Simulation summary

| formula | symmetry | system | method | remark | A(¹³C) principal value (smallest in magnitude) [MHz] | intermediate-magnitude principal value of the ¹³C hyperfine tensor [MHz] | principal ¹³C hyperfine coupling constant of largest magnitude [MHz] | core-polarization contribution to the ¹³C isotropic hyperfine coupling constant [MHz] |
|---|---|---|---|---|---|---|---|---|
| 3C-carborundum | F4̄3m | Si vacancy, 3C polytype, charge +1, spin 1/2, about C2v symmetry, nucleus: C with 3 Si at 1.84 to 1.85 Å, with the most spin, mean of 2 alike | HSE06 | a lower, rearranged state exists; the state is in doubt; may be spin-contaminated | 40.6 | 41.9 | 211 | -65.8 |